Na2PdSe2 (space group Cmc2_1, #36); r2SCAN; stiffness coefficient c11: 103 GPa; stiffness coefficient c12: 22.8 GPa; stiffness coefficient c13: 20.5 GPa; stiffness coefficient c22: 49.3 GPa; stiffness coefficient c23: 26.6 GPa; stiffness coefficient c33: 46.8 GPa
Sr2Cu2CoO2Se2 (space group I4/mmm, #139); r2SCAN and PBEsol+U; frequency of the highest polar LO mode: 518 1/cm
SrSc2Si3O10 (space group P2_1/m, #11); r2SCAN; one-dimensional rms displacement of Sr atoms at 0 K: 0.041 Å; one-dimensional rms displacement of Sc atoms at 0 K: 0.041 Å; one-dimensional rms displacement of Si atoms at 0 K: 0.040 Å; one-dimensional rms displacement of O atoms at 0 K: 0.056 Å
WMo2O6 (space group P4_2/mnm, #136), 300 K; r2SCAN+U; lattice component of thermal conductivity (κ_l): 26 W/mK; lattice thermal conductivity κ_l in the absence of isotopic disorder: 27 W/mK; κ_L at 100 nm grain size: 13 W/mK; phonon thermal diffusivity: 9.9 mm²/s; C_V per unit volume: 2.62 MJ/(m³ K); anharmonic phonon line width in % of frequency (heat-capacity-weighted average): 0.84
Ba2(BO3)Br (space group P-3m1, #164), 300 K; r2SCAN; phonon frequency below which 50% of the heat is carried: 37 1/cm; phonon frequency below which 90% of the heat is carried: 102 1/cm
Na2Gd2MgSi4O12F2 (space group P2_1/c, #14); r2SCAN; F_vib(50 K): 80 meV/atom; F_vib(100 K): 79 meV/atom; F_vib(200 K): 71 meV/atom; F_vib(298 K): 56 meV/atom; F_vib(600 K): -24 meV/atom; F_vib(1000 K): -182 meV/atom
Y2MgGe2 (space group P4/mbm, #127), n-type carriers; HSE06+SOC; Seebeck coefficient (1e+18 cm⁻³ doping, 900 K): 5 μV/K; Seebeck coefficient (1e+19 cm⁻³ doping, 900 K): 5 μV/K; Seebeck coefficient (1e+20 cm⁻³ doping, 900 K): 5 μV/K; Seebeck coefficient (1e+21 cm⁻³ doping, 900 K): 6 μV/K
Ba4As2S (space group I-42d, #122); r2SCAN+rVV10; mean on-site interatomic force constant (IFC) for Ba: 60 N/m; mean on-site interatomic force constant (IFC) for As: 68 N/m; mean on-site interatomic force constant (IFC) for S: 46 N/m